{"formula": "TiMo3S5Se3", "sg": "Cm", "case": "In substituting for Mo (site 3 of 3), 1 in 6", "xc": "rVV10", "substitution energy [eV]": 3.1}
{"formula": "aluminum diboride (AlB2)", "sg": "#191", "case": "O_B, 3.12% O doping", "xc": "r2SCAN", "density of states within about 0.4 eV of the Fermi level [states/eV per atom]": 0.123}
{"formula": "SnSi2GeSe8", "sg": "#5", "xc": "HSE06", "mean distance from Ge to its 4 nearest neighbours [Å]": 2.380, "mean distance from Si to its 4 nearest neighbours [Å]": 2.277}
{"formula": "molybdenum diarsenide (MoAs2)", "sg": "#36", "case": "neutral V_As (4-fold site), 36-atom cell, As-rich growth conditions", "xc": "r2SCAN", "defect formation energy [eV]": 2.8}
{"formula": "Ba2CdB2O6(100) slab", "sg": "#12", "case": "slab thickness = 12.7 Å", "xc": "r2SCAN", "ionization potential [eV]": 4.3}
{"formula": "zinc metasilicate ilmenite", "case": "Co_Zn, 1 in every 8 substituted", "xc": "HSE06", "calculated widest gap near the Fermi level [eV]": 5.006, "calculated gap between filled and empty levels [eV]": 5.006, "net spin moment of the cell [μB]": 3, "largest spin moment on one atom [μB]": 2.663}
{"formula": "Y3RhGa3Sn2", "sg": "P-62m", "xc": "PET-MAD-S 1.6 (machine-learned potential)", "remark": "without LO-TO splitting", "top optical phonon [cm⁻¹]": 201}
{"formula": "Cd4MgS3Se2", "sg": "Cm", "xc": "HSE06", "calculated band gap [eV]": 2.2}
{"formula": "tellurium (Te)", "sg": "#221", "case": "(111) slab, slab thickness = 10.9 Å", "xc": "HSE12s+SOC", "density of states within about 0.2 eV of the Fermi level [states/eV per atom]": 0.292}
{"formula": "Mg2Y3Sc", "sg": "P4/mmm", "xc": "PBEsol", "elastic constant C33 [GPa]": 45.22, "elastic constant C44 [GPa]": 39.48, "Poisson's ratio (Hill average)": 0.295, "longitudinal speed of sound in a polycrystal [km/s]": 4.375, "transverse speed of sound in a polycrystal [km/s]": 2.358, "elastic Debye temperature [K]": 261.4}
{"formula": "MnPdTe4", "case": "(010)-oriented film, ~8 Å thick ({11-20} of the parent hexagonal lattice), outermost Mn replaced by Ni", "xc": "PBEsol", "net moment [μB per atom]": 0.2}
{"formula": "niobium ditelluride (NbTe2)", "sg": "#187", "case": "2D form, layer number N = 1", "xc": "LDA", "density of states within about 0.2 eV of the Fermi level [states/eV per atom]": 1.038}